Simulation summary

| formula | space group | functional | volume [Å³ per atom] |
|---|---|---|---|
| La3Ti2O4N3 | I-4m2 | r2SCAN | 13.3 |
| BaAg2Ga | P63/mmc | r2SCAN | 26.6 |
| TlGeCl₃ | P2₁/m, no. 11 | r2SCAN+rVV10 | 27.9 |
| Rb₃GaF₆ | P2₁/c, no. 14 | r2SCAN | 18.1 |
| ScGaSn2 | P4/mmm | r2SCAN | 22.0 |
| TmCo₁₂B₆ | R3̄m, no. 166 | r2SCAN | 9.7 |
| YAg₃ | I4/mmm, no. 139 | r2SCAN | 20.1 |
| Y₄AlSe₂S | P2/m, no. 10 | r2SCAN | 24.2 |